Calculated properties

LiMnF4(0 1 0) surface (P2_1/c), 9.3 Å thick film; DFT (r2SCAN); magnetization M 0.67 μ_B/atom
Fe2Co3Pd3(11-20) surface (P3m1), 4.0 Å thick film; DFT (r2SCAN); magnetization M 1.65 μ_B/atom